Calculated properties

## magnesium-doped ZrO2 in the polar Pca2_1 phase, Mg on 3.12% of cation sites with compensating V_O on 1.56% of O sites, (111) film, -3% epitaxial strain, one Zr31MgO63 SQS supercell
r²SCAN+rVV10 results
mean Born charge of magnesium: 2.27 e
mean Born charge of zirconium: 5.34 e
mean Born charge of oxygen: -2.66 e

## amorphous InGaZnO4 of low density (4.75 g/cm³), O atom (bonded to 2 In and 1 Ga; 3.94 Å from the defect) at interstitial H (charge +1; as a hydroxyl; nearest metals In at 2.6 Å, In at 2.6 Å, Ga at 2.8 Å, Zn at 3.4 Å and In at 3.5 Å)
HSE06 on r²SCAN geometries results
remark: such values missed their lab check; a learned potential made the glass
¹⁷O quadrupole coupling constant (C_Q): 5.25 MHz

## single Ag atom on freestanding pristine monolayer 1T-HfSe2, adatom at its binding site
r²SCAN+rVV10 results
remark: this method missed its lab check
vertical distance from the sheet midplane: 2.99 angstrom

## amorphous SiO2 with 4.1 OH/nm², reaction [C5H9O2]* + MoO2Cl2 → Cl* + [C5H9O2]MoO2Cl at a full inhibitor layer of pivalic acid (bound by tBuCOOH + OH* → C5H9O2* + H2O; 2.8 per nm²), less one molecule per cell,, 1.45 nm² supercell, gas pressure 10 Pa
transition-state theory on ωB97M-V//r²SCAN+rVV10 results
remark: not checked against measurements; one patch of a glass that a learned potential made; the slab has a lower form; with estimated vibrations
common logarithm of the forward reaction rate coefficient (per second, from the adsorbed state) at 400 °C: 0.1

## bare Si(100), with buckled dimers (p(2×2)), F atom (bonded to Ta; F-Ta 1.88 Å; one of 3 alike) of intact adsorbed TaF5, coverage 0.85 per nm²
r²SCAN+rVV10 results
remark: partly dissociated, with a bond stretched by over 18%
Δz above the uppermost heavy atom of the adsorbate-free surface: 2.1 angstrom

## reaction Ti(CH3CH(CH3)O)2* + H* → Ti(CH3CH(CH3)O)* + CH3CH(CH3)OH* on Si-terminated C54-TiSi2(111)
optB88-vdW//rev-vdW-DF2 results
remark: this method puts whole depositions too far uphill
reaction energy relative to isolated adsorbed species, without coadsorbate interactions: 1.00 eV

## gas-phase dissociative ionization e⁻ + SnCl3(NHtBu) → SnCl3⁺ + NHtBu + 2 e⁻
PBE0-D3(BJ)//ωB97X-D3(BJ) results
remark: not checked against measurements
thermodynamic energy threshold E_thr at 0 K: 11.43 eV

## strontium-doped Hf0.5Zr0.5O2 in the polar Pca2_1 phase, Sr on 9.38% of cation sites with compensating V_O on 4.69% of O sites, zero stress, one Zr15Hf14Sr3O61 special quasirandom structure (SQS)
HSE results
εr^S (static, mean): 24.3
εa at fixed strain (static, long axis): 21.1
static relative permittivity εr along the b axis at constant strain: 24.5
static k value along the polar c axis at fixed strain: 27.2

## anatase polymorph of TiO2 with 2 Sc and 1 Mo incorporated substitutionally at Ti sites for every 8 formula units, most stable configuration found, fully relaxed cell, Cm symmetry, parent anatase axes a ≤ b
r²SCAN+rVV10 results
remark: this method missed its lab check; the cell is polar, so this may be a frozen ferroelectric's response
soft-mode wavenumber along a: 42 cm⁻¹
frequency of the b-polarised soft phonon: 57 cm⁻¹
soft phonon frequency for polarization along c: 315 cm⁻¹
a-axis soft-mode contribution normalized to the a-axis ionic dielectric constant: 0.45
soft-mode share of the b-axis lattice permittivity: 0.21
fractional soft-mode contribution to ε_ion along c: 0.27

## MgNi2Sn (space group Fm-3m, no. 225), orientation-averaged, single crystal, diffuse surface scattering (p = 0)
r²SCAN + spin-orbit coupling + a Boltzmann size-effect model results
remark: not checked against measurements; its bulk resistivity comes from a calculation that missed its lab check
ρ_film (5 nm, 295 K): 17.5 uOhm cm
ρ_film (10 nm, 295 K): 13.4 uOhm cm
ρ_film (20 nm, 295 K): 11.1 uOhm cm
ρ_film (50 nm, 295 K): 9.60 uOhm cm

## aqueous-phase reaction between HCl and SiH2(GeH3)2 forming SiH2Cl(GeH3) and GeH4, 1 M in pure H2O, no dissociation, no explicit solvent waters
r²SCAN-D4/SMD//B3LYP-D4 results
remark: checked against only a few measurements
free-energy change ΔG from reactants to products at 25 °C: -64.9 kJ/mol

## O at an interstitial site in amorphous In-Ga-Zn oxide (In:Ga:Zn = 1:3:6 at. ratio), site geometry at q = 0: peroxide, O(1)–Ga 1.92 Å, O(1)–Zn 2.23 Å, O(2)–Ga 1.92, 1.94 Å
HISS results
remark: a learned potential made the glass; not checked against measurements, and a related check on crystals missed; a single hole may be bound too weakly; one site in one model; a lower form of another sort isn't counted
(0/1-) level's depth below the conduction band minimum: 0.96 eV
(1-/2-) level's depth below the conduction band minimum: 2.30 eV
(0/1-) level relative to the valence band maximum: 2.68 eV
(1-/2-) level relative to the valence band maximum: 1.34 eV

## gas-phase reaction SiF(OMe)3 → SiF(OMe)2 + OMe
a collision-limit estimate on CCSD(T)//PBE0-D3(BJ) results
remark: not checked against measurements
log10 of an upper bound on the high-pressure rate constant in s⁻¹ at 200 °C: -38.3
log10 of an upper bound on the high-pressure rate constant in s⁻¹ at 300 °C: -28.1
log10 of an upper bound on the high-pressure rate constant in s⁻¹ at 400 °C: -21.0

## first transition state in the aqueous cleavage of the Si-Ge bond of Si(GeH3)(OH)2-GeH3 (a cluster model of SiGe) by acid hydrolysis with H3O⁺, 3 further explicit waters, etchant at 1 mol/L, direct path with no adduct; at this point: Si-O forms, Si-Ge breaks and H transfer
B3LYP-D4/C-PCM results
Si(central)–Ge(leaving) bond length: 3.156 angstrom
modulus of the imaginary frequency ωi: 84 cm⁻¹
interatomic distance r(Si-O) for the developing bond: 1.711 angstrom
∠(forming bond, bond to LG): 178 deg

## amorphous multicomponent oxide with In, Ga and Zn cations in a mole ratio of 2:1:1, Zn atom (bonded to 5 O; 2.34 Å from the defect) at interstitial H (charge +1; as a hydroxyl; nearest metals Zn at 2.3 Å, Zn at 2.3 Å, In at 2.6 Å, Ga at 2.8 Å and In at 3.0 Å)
r²SCAN results
remark: not checked against measurements; a learned potential made the glass; without the cell's charged background, about 0.2 eV higher per unit of positive charge; with the core hole its sign may differ
Zn 1s binding energy shift in the initial-state approximation, relative to the Zn mean in the pristine film: 0.18 eV
ΔEB(Zn 1s, initial state) with respect to the same site in the defect-free cell: 0.01 eV

## amorphous multicomponent oxide with In, Ga and Zn cations in a mole ratio of 1:1:2, O atom (bonded to 3 In; 3.09 Å from the defect) at an O vacancy holding one H (charge +1; as H on metal; the missing O was bonded to 1 In, 1 Ga and 2 Zn; nearest metals Zn at 1.9 Å, Zn at 1.9 Å, In at 2.3 Å, Ga at 2.9 Å and Ga at 3.6 Å)
LAK on r²SCAN geometries results
remark: such values missed their lab check; a learned potential made the glass
¹⁷O quadrupole coupling constant (C_Q): 2.63 MHz

## alpha-Al2O3 (space group R-3c), Ag on Al's site
r²SCAN results
remark: the spin is unsure
number of unpaired spins in charge state +2: 0.0
number of unpaired spins in charge state +1: 1
number of unpaired spins in charge state 0: 2
number of unpaired spins in charge state -1: 1
number of unpaired spins in charge state -2: 0.0
Ag site-projected magnetic moment inside the PAW augmentation sphere, defect charge +1: 0.33 μB

## Ir (single atom) / free-standing pristine 1L GaSe
HSE06+rVV10 on r²SCAN+rVV10 geometries results
remark: the same calculation in r2SCAN+rVV10 missed its lab check; may not be converged
energy at the top of the pass-through barrier, relative to the atom far from the sheet: -1.56 eV

## gas-phase dissociative electron attachment e⁻ + ZrCl2(OEt) → ZrCl(OEt) + Cl⁻
ωB97M-V//ωB97X-D3(BJ) results
remark: not checked against measurements; a ground state's spin is unsure
thermodynamic energy threshold E_thr at 0 K: 1.84 eV

## gaseous CoBr3, name: cobalt tribromide
ωB97M-V//ωB97X-D3(BJ) results
Br 4p component of the MO emptied upon vertical ionization: 100 %
r_rms of the orbital vacated on vertical ionisation: 2.5 angstrom

## TiCuGe (space group Pnma, no. 62), relaxed using the r2SCAN functional, b the shortest axis and c the longest
r²SCAN + Boltzmann transport with a constant relaxation time results
remark: this method missed its lab check on Hall coefficients for a constant mean free path
ordinary Hall effect (OHE) coefficient in a weak a-axis magnetic field at 295 K (negative for electrons): 0.215 ×10⁻¹⁰ m³/C
weak-field ordinary Hall coefficient at 295 K with the magnetic field along the b axis: 5.57 ×10⁻¹⁰ m³/C
ordinary Hall coefficient R0 in the low-field limit (T = 295 K, H ∥ c, negative for electrons): 4.57 ×10⁻¹⁰ m³/C
orientationally averaged weak-field ordinary Hall coefficient at 295 K: 3.45 ×10⁻¹⁰ m³/C

## the gas-phase dissociative ionization e⁻ + APTES → CH3CH2OSi(CH2CH2)(OCH2CH3)2 + CH2NH2⁺ + 2 e⁻, parent molecule: (3-aminopropyl)triethoxysilane
ωB97M-V//ωB97X-D3(BJ) results
remark: not checked against measurements
thermodynamic energy threshold E_thr at 0 K: 9.62 eV

## CH3O adsorbed on Al-terminated γ-TiAl(110), surface cell area 1.37 nm²
rev-vdW-DF2 results
remark: not checked against measurements; the surface itself rearranges
average formation energy per adsorbate at a coverage of 7.3 nm⁻², relative to gas-phase CH4, H2O and H2: -0.20 eV

## NBN(ads) → BN(ads) + N(ads) on the Ru(0001) surface
r²SCAN+rVV10//rev-vdW-DF2 results
remark: not checked against measurements
reaction energy relative to isolated adsorbed species, without coadsorbate interactions: -0.48 eV